DFT results

Within VASP (HSE06 single points, Freysoldt), fourfold F beside Sn and Mg in polar HfO2 at Δμ(O) = −3 eV is found to have a thermal trap depth (1st electron) of 1.23 eV and an E_opt of the first trapped electron of 2.60 eV.

Y2O3 with a vacant four-coordinated site next to hafnium and aluminum under Δμ(O) = −2 eV conditions was studied in VASP (PBEsol, Makov-Payne), where its thermal trap depth (1st electron) equals 1.82 eV, its first-electron relaxation energy equals 0.893 eV and its correlation energy U of the defect center equals 0.625 eV.

Within VASP (PBEsol, Makov-Payne), VO3 (threefold site) adjacent to Sn in ZrO2 with Δμ(O) = −3 eV is found to have a thermal trap depth (1st electron) of 1.30 eV, an E_opt of the first trapped electron of 2.61 eV and a binding energy Eb of 0.368 eV.